Computed values

Crystal & Symmetry & Functional & Result \\
\hline
Co$_{5}$CrGa$_{4}$ & P4/mmm & r2SCAN & imaginary part of the interband dielectric function at 0.5 eV 51; imaginary part of the interband dielectric function at 0.75 eV 36; imaginary part of the interband dielectric function at 1 eV 27; imaginary part of the interband dielectric function at 1.25 eV 27; imaginary part of the interband dielectric function at 1.5 eV 22; imaginary part of the interband dielectric function at 2 eV 17 \\
Cd$_{3}$Sn$_{3}$Th$_{2}$ & Pmmm & r2SCAN & imaginary part of the interband dielectric function at 3 eV 9.6; imaginary part of the interband dielectric function at 5 eV 9.5 \\